Computed values

At the BEEF-vdW on rev-vdW-DF2 geometries level, an ordered monolayer of the phosphonic acid C18H39O3P (R-PO(OH)2 → RPO3H* + ½ H2, R = octadecyl) on bare Ir(111) (remark: not checked against measurements; a thicker slab probably binds a little more strongly; a small difference, which magnifies errors; at one density or more, a proton has passed between the heads, so the equation gives their average form) shows a reaction energy per added molecule (on going from 3.93 to 4.49 per nm², negative if favourable) of -1.3 eV and a reaction energy per added molecule (on going from 4.49 to 5.24 per nm², negative if favourable) of -2.2 eV.

According to rev-vdW-DF2, an ordered monolayer of the alkene C10H20 (Si-H* + R-CH=CH2 → Si-CH2CH2R*, R = octyl) on Si(110):H (1 H per topmost Si) (remark: not checked against measurements; a small difference, which magnifies errors) has a reaction energy per added molecule (on going from 3.19 to 4.79 per nm², negative if favourable) of -1.9 eV.

According to optB88-vdW on rev-vdW-DF2 geometries, an ordered monolayer of the amine C18H39N (R-NH2 → RNH2*, R = octadecyl) on bare rutile SnO2(110) (remark: not checked against measurements; sensitive to the slab's thickness; a small difference, which magnifies errors; at one density or more, not every molecule is bonded to the surface) has a reaction energy per added molecule (on going from 3.11 to 4.66 per nm², negative if favourable) of -2.3 eV.

According to optB88-vdW on rev-vdW-DF2 geometries, an ordered monolayer of the thiol C8H18S (R-SH → RS* + ½ H2, R = octyl) on bare Ni(111) (remark: not checked against measurements; a small difference, which magnifies errors) has a reaction energy per added molecule (on going from 3.85 to 4.81 per nm², negative if favourable) of -2.3 eV and a reaction energy per added molecule (on going from 4.81 to 5.50 per nm², negative if favourable) of -2.8 eV.